Simulation summary

compound; symmetry; method; absorption threshold for vertical transitions at α = 1 μm⁻¹ [eV]; calculated excess of the optical onset over the energy gap [eV]; absorption threshold for vertical transitions at α = 10 μm⁻¹ [eV]; α_dir(589 nm) [per μm]; ideal solar cell efficiency for a 0.5 μm thick absorber with direct absorption only [%]
potassium beryllium molybdenum fluoride (KBe₂MoF₈); R3̄, no. 148; r²SCAN+U shifted to the HSE06 gap; 6.97; 2.37; 7.17; 0.00; 0.0
RbBaPdF6; Imma; r²SCAN shifted to the HSE06 gap; 3.27; 0.02; 3.27; 0.00; 2.4
sodium silver chloride (NaAgCl₂); R3̄m, no. 166; r²SCAN shifted to the HSE06 gap; 4.80; 0.70; 5.86; 0.00; 0.0
KH3PO3F; P21/c; r²SCAN shifted to the HSE06 gap; 8.58; 0.09; 8.93; 0.00; 0.0
YAtCl₂; C2/m, no. 12; r²SCAN+rVV10 shifted to the HSE06 gap; 4.14; 0.29; 4.25; 0.00; 0.0
C₉H₁₂ClN₃O₃Zn; P1̄, no. 2; r²SCAN+rVV10 shifted to the HSE06 gap; 3.45; 0.25; 3.55; 0.00; 1.7
C13H16F3NO; P-1; r²SCAN+rVV10 shifted to the HSE06 gap; 4.96; 0.01; 5.00; 0.00; 0.0
moganite (SiO₂); -; r²SCAN shifted to the HSE06 gap; 9.21; 1.44; 9.56; 0.00; 0.0
Li₂MnGeCl₆; R3, no. 146; r²SCAN+U shifted to the HSE06 gap; 4.59; 0.15; 4.64; 0.00; 0.0
SnSO₄; P2₁/c, no. 14; r²SCAN shifted to the HSE06 gap; 5.64; 0.14; 5.79; 0.00; 0.0
Sr₃Fe₂O₄Cl₂; I4/mmm, no. 139; r²SCAN+U shifted to the HSE06 gap; 3.46; 0.04; 3.48; 0.00; 1.4
strontium vanadium oxide (SrV₃O₇); Pnma, no. 62; r²SCAN+U shifted to the HSE06 gap; 3.87; 0.12; 6.43; 0.00; 0.1
AlC₃NH₈Cl₂; P1̄, no. 2; r²SCAN+rVV10 shifted to the HSE06 gap; 7.33; 0.33; 7.90; 0.00; 0.0
sodium tantalum fluoride (Na₃TaF₈); C2/c, no. 15; r²SCAN shifted to the HSE06 gap; 7.58; 0.33; 8.35; 0.00; 0.0
potassium cadmium platinum oxide (K₂CdPt₂O₆); C2/m, no. 12; r²SCAN shifted to the HSE06 gap; 3.41; 0.23; 3.54; 0.00; 1.5
alpha-LiUO₂(AsO₄); P1̄, no. 2; r²SCAN shifted to the HSE06 gap; 4.71; 0.16; 5.03; 0.00; 0.0